| formula | space group | case | method | remark | result |
|---|---|---|---|---|---|
| CdSe | Fm-3m | Ru substituting for Cd, 6.25% Ru | r2SCAN meta-GGA | - | a-axis length 5.669 Å; average distance from the dopant site to its 6 nearest neighbors 2.566 Å; ΔV/V (per-atom volumes) -0.865 % |
| MgPbSe$_{3}$Sn | P3m1 | (11-20) slab, 8.3 Å film | WC | doubtful: it includes the strain energy of another functional's geometry | surface energy per unit area 0.38 J/m^2 |
| Sb$_{2}$Te$_{3}$ | - | lead at the antimony position in a sheet, 5.56% Pb | HSE06 hybrid DFT | - | work function φ 5.43 eV |
| L12 GeNi$_{3}$ | Pm-3m | (111) slab, 4.1 Å film | DFT-LDA | doubtful | work function φ 5.22 eV |
| CuGaZr$_{4}$ | P4/mcc | (101) slab, 6.1 Å film | r2SCAN meta-GGA | - | near-Fermi-level density of states (DOS, window half-width ≈ 0.2 eV) 1.180 states/eV per atom |
| Zn3In2Ge3N8 | Pm | neutral N vacancy (site 2 of 8), 32-atom cell, from the pure elements | r²SCAN+D3(BJ)-ATM | doubtful: it includes the strain energy of another functional's geometry | defect formation energy 3.11 eV |
| Mo$_{3}$Ta$_{4}$W$_{2}$ | P-3m1 | (10-10) slab, 15.6 Å film | DFT (PBEsol) | - | near-Fermi-level density of states (DOS, window half-width ≈ 0.2 eV) 0.761 states/eV per atom |
| Al$_{9}$TaTi$_{2}$ | C2/m | (100) slab, 6.8 Å film | HSE06 hybrid DFT | - | near-Fermi-level density of states (DOS, window half-width ≈ 0.2 eV) 0.545 states/eV per atom |